| Crystal | Space group | Case | Theory | Remark | Result | expt. |
|---|---|---|---|---|---|---|
| Nb3Pt2Al7 | Fmmm | in the unit cell of Nb3Ni2Al7 | r2SCAN+rVV10 | - | density of states within about 0.4 eV of the Fermi energy 0.638 states/eV per atom | - |
| TaMoSe4 | P-6m2 | - | DFT-PBE | - | density of states within about 0.2 eV of the Fermi energy 0.435 states/eV per atom | - |
| NaLiTa2O6 | P4/mmm | - | RPBE | doubtful: it includes the strain energy of another functional's geometry | enthalpy of formation -2.42 eV per atom | - |
| TiSnS2Se2 | P2/m | -3% isotropic strain within the (100) plane | PBE+D3(BJ) | - | volume per atom 21.4 A^3/atom | - |
| MoGeO4 | I-4m2 | at 6 GPa | SevenNet-0+D3(BJ) (machine-learned potential) | - | frequency of the lowest Γ-point optical mode (negative values denote imaginary frequencies) 142.9 cm^-1 | - |
| Au2AgSn | P-6m2 | +2% biaxial strain in the (0001) plane | PET-OMAD-S (machine-learned potential) | - | E_strained − E_unstrained 5.617 meV per atom; average in-plane stress (tensile positive) 2.163 GPa | - |
| MnPtAs | F-43m | in the unit cell of MnPtSb | DFT (LDA) | - | density of states within about 0.2 eV of the Fermi energy 0.346 states/eV per atom; average electron speed at the Fermi level 5.687 10⁵ m/s; spin polarisation near the Fermi level 53.97 %; maximum local spin moment 3.819 μB | - |
| Ti2NbRu3 | P4/mmm | - | MACE-MPA-0 (machine-learned potential) | - | Voigt–Reuss–Hill shear modulus 71.62 GPa; VRH-averaged elastic modulus E 193.7 GPa; C11 365.9 GPa; C12 123.4 GPa; C13 175.2 GPa; C33 284.8 GPa | - |
| Y2Sc2GaN5 | C2/m | - | PET-OMAD-S (machine-learned potential) | - | enthalpy of formation -1.53 eV per atom | - |
| CdCl2 | P-4m2 | - | DFT (LDA) | - | total energy with respect to the R-3m structure 104.4 meV per atom | - |
| Ba2SrO3 | P-3m1 | at 3 GPa | DFT-PBE | without LO-TO splitting | maximum zone-center phonon frequency (no LO-TO splitting) 410 cm^-1 | - |
| La2CdSn | Amm2 | - | RPBE | - | density of states within about 0.2 eV of the Fermi energy 1.347 states/eV per atom; average electron speed at the Fermi level 1.801 10⁵ m/s | - |
| HfTiO4 | P21 | +2% uniaxial strain parallel to [001] | PET-OMat-S (machine-learned potential) | - | E_strained − E_unstrained 3.412 meV per atom; uniaxial stress (+ tensile, − compressive) 5.037 GPa | - |
| SnSi4C5 | R3m | - | PET-MAD-S 1.6 (machine-learned potential) | - | volume per atom 11.5 A^3/atom | - |
| SnGeO4 | Pmn21 | +0.5% uniaxial strain along [100] | rigid-ion Morse (force field) | - | E_strained − E_unstrained 0.291 meV per atom; uniaxial stress (+ tensile, − compressive) 1.761 GPa | - |
| ZnGeN2 | P3m1 | - | r2SCAN+SOC | doubtful: it includes the strain energy of another functional's geometry | enthalpy of formation -0.12 eV per atom | - |
| NiCo2B | Pnma | +2.25% equibiaxial strain in (001), other strain components zero | DFT-PBEsol | - | theoretical bandgap energy 0.00 eV | - |
| AgCuAl2 | P-6m2 | +2% biaxial strain in the (10-10) plane | BLYP | - | density of states within about 0.2 eV of the Fermi energy 0.255 states/eV per atom | - |
| Ta5WC2N4 | Cm | - | DFT-PBE | - | density of states within about 0.4 eV of the Fermi energy 0.148 states/eV per atom | - |
| CdZn6O7 | Imm2 | +2.4% isotropic strain within the (010) plane | DFT-PBEsol | - | E_strained − E_unstrained 8.324 meV per atom; average in-plane stress (tensile positive) 4.679 GPa | - |
| NaYBi6 | P4/mmm | - | PET-OMAD-S (machine-learned potential) | - | C44 21.05 GPa | - |
| MgCdGeSiO6 | R3 | - | DFT-r2SCAN | - | direction-averaged hole mass m_h (harmonic mean) 2.022 m_e | - |
| Mo2W2Se5Te3 | P3m1 | - | DFT (LDA) | - | theoretical direct band gap 0.751 eV | - |
| CsKGe2Cl6 | P4/mmm | at 3 GPa | DFT-PBEsol | - | volume change -7.747 % | - |
| WMo3Se8 | Pmm2 | - | rev-vdW-DF2 | - | unit-cell parameter a 3.302 Å; b 13.08 Å; lattice constant c 5.721 Å; crystal density 7.416 g/cm3; average nearest-neighbor distance ⟨d_NN⟩ 2.538 Å; shortest Mo–neighbor distance in the first coordination shell 2.537 Å | - |
| Mg2Zn3O5 | Cm | - | SevenNet-l3i5 (machine-learned potential) | without LO-TO splitting | maximum zone-center phonon frequency (no LO-TO splitting) 563 cm^-1 | - |
| ScInN2 | C2/m | - | DFT (LDA) | - | theoretical bandgap energy 1.39 eV | - |
| Y3AlN4 | P3m1 | on the lattice of In3AlN4 | DFT-PBEsol | - | Voigt–Reuss–Hill shear modulus 22.09 GPa; VRH-averaged elastic modulus E 63.86 GPa; C11 230.6 GPa; C12 165.8 GPa; C13 178.3 GPa | - |
| CoRuAl | F-43m | - | DFT (LDA) | - | magnetic moment per atom 0.67 Bohr magnetons per atom | - |
| Ga4As3P | Cm | -2% isotropic strain within the (001) plane | PBE+D3+SOC | - | direction-averaged hole mass m_h (harmonic mean) 0.145 m_e | - |
| HfZr4S10 | I4/m | - | DFT-PBEsol | - | crystal density 4.864 g/cm3; average nearest-neighbor distance ⟨d_NN⟩ 2.664 Å; unit-cell parameter a 9.771 Å; lattice constant c 6.179 Å; mean distance between the sulfur site and the 4 closest atoms 2.676 Å | - |
| TiO2 | Fd-3m | - | RPBE | - | average electron effective mass 0.99 m_e | TiO2 (anatase, I41/amd): electron mass 1 m_e (single crystal) |